According to hybrid DFT (HSE06), Zn4O3S (space group I-42m) has a calculated electronic band gap of 2.31 eV.
According to DFT (PBEsol), PbSiCSn (space group Pmm2) (on the lattice of GeSiCSn) has a calculated electronic band gap of 0.00 eV.
According to hybrid DFT (HSE06), ZnSbAs (space group P3m1) (-4.5% biaxial strain in the (0001) plane, other dimensions held) has a calculated electronic band gap of 0.00 eV.
According to hybrid DFT (HSE06), PtZr₃S₆Se₂ (space group P3m1) has a calculated electronic band gap of 1.04 eV.
At the hybrid DFT (HSE06) level, Pt₅Yb (space group Cm) (+2% (001) biaxial strain, out-of-plane dimension fixed) shows a calculated electronic band gap of 0.00 eV.
At the hybrid DFT (HSE06) level, SnCrO₂ (space group P6₃/mmc) (↑↑↓↓ spin order) shows a calculated electronic band gap of 0.00 eV.
At the hybrid DFT (HSE06) level, RuCuAl4 (space group C2/m) (+3% uniaxial strain along [100]) shows a calculated electronic band gap of 0.00 eV.
At the OFR2 level, YMgNO (space group Pca2₁) (using the MgLaNO cell parameters) shows a calculated electronic band gap of 2.29 eV.
According to MGGAC, SrHOBr (space group P6₃mc) has a calculated electronic band gap of 5.88 eV.
At the optB88-vdW level, ZrNbSi2Bi2 (space group P4mm) (+2.4% uniaxial strain along [001]) shows a calculated electronic band gap of 0.00 eV.
According to DFT (PBEsol), CoHf₃O (space group Cmcm) has a calculated electronic band gap of 0.00 eV.
According to hybrid DFT (HSE06), CaBr2 (space group R-3m) has a calculated electronic band gap of 5.76 eV.
According to hybrid DFT (HSE06), Ag₅CuAs₂S₈ (space group C2) (at 1.5 GPa) has a calculated electronic band gap of 1.66 eV.
At the hybrid DFT (HSE06) level, YAgTe₂ (space group I4̄2d) shows a calculated electronic band gap of 2.44 eV.
At the hybrid DFT (HSE06) level, Zn7S5SeTe (space group R3m) (+0.5% uniaxial strain along [0001]) shows a calculated electronic band gap of 1.16 eV.
At the WC level, NbPd2Au (space group R-3m) shows a calculated electronic band gap of 0.00 eV.